First-principles data

At the r2SCAN level, InMn$_{2}$Tl$_{2}$S$_{6}$ [C2/m] shows a states at Fermi level with spin-orbit coupling of 0.33 per eV per atom.
At the r2SCAN level, Ir$_{6}$Fe$_{5}$Cr [Immm] shows a states at Fermi level with spin-orbit coupling of 0.46 per eV per atom and a cohesive energy with spin-orbit coupling of 5.58 eV/atom.
At the r2SCAN level, PtMo$_{2}$Ta$_{3}$ [P4/mmm] shows a states at Fermi level with spin-orbit coupling of 0.59 per eV per atom.
At the r2SCAN level, MgNiPtZn [I-4m2] shows a states at Fermi level with spin-orbit coupling of 0.29 per eV per atom and a cohesive energy with spin-orbit coupling of 3.71 eV/atom.
According to r2SCAN, CoPd6Pt [C2/m] has a states at Fermi level with spin-orbit coupling of 1.12 per eV per atom.
At the r2SCAN level, Ga$_{2}$Ir$_{2}$Mg [P4/mbm] shows a states at Fermi level with spin-orbit coupling of 0.23 per eV per atom.
According to r2SCAN, Ga$_{2}$IrRhCa [P4/nmm] has a states at Fermi level with spin-orbit coupling of 0.35 per eV per atom.
At the r2SCAN level, Ta3Nb2Mo2 [R-3m] shows a states at Fermi level with spin-orbit coupling of 0.97 per eV per atom.
According to r2SCAN+rVV10, La8InBi5 [I-4] has a states at Fermi level with spin-orbit coupling of 0.74 per eV per atom.
According to r2SCAN, anti-cotunnite SnMg$_{2}$ has a states at Fermi level with spin-orbit coupling of 0.21 per eV per atom.
At the r2SCAN level, ordered Hf$_{0.5}$Zr$_{0.5}$Ge [Pmc2$_{1}$] shows a states at Fermi level with spin-orbit coupling of 0.15 per eV per atom.
According to r2SCAN+rVV10, CrIn$_{2}$BiS$_{6}$ [P2$_{1}$/m] has a states at Fermi level with spin-orbit coupling of 0.09 per eV per atom.